- rhombohedral Li₃Sc₃HfSe₈ (R-3m, no. 166): r2SCAN meta-GGA energy above the convex hull 1 meV/atom, atomization energy per atom 4.67 eV atom⁻¹, mass density 4.86 g/cm³, SOC-corrected formation energy -1.773 eV atom⁻¹
- orthorhombic BaAg₃Ga₂ (Cmcm, no. 63): r2SCAN meta-GGA d_NN(Ag–Ga) 2.64 angstrom, d_NN(Ba–Ag) 3.43 angstrom
- monoclinic Y₆Te₃SeS₂ (C2/m, no. 12): r²SCAN+rVV10 modulus of rigidity 39.4 GPa, Young's modulus 101 GPa, Poisson ratio 0.29, mass density 5.80 g/cm³, B 78.7 GPa, universal anisotropy factor A_U 2.2
- Zr6CrAl2 (P-62m): r2SCAN meta-GGA (remark: metallic, and in good metals electrons carry most of the heat) bulk/shear modulus ratio 1.97, longitudinal sound velocity v_L 5.18 km s⁻¹, shear wave velocity 2.85 km s⁻¹, average sound speed v_avg 3.18 km s⁻¹, Debye temperature 343 K, minimum lattice contribution to the thermal conductivity 0.80 W/m-K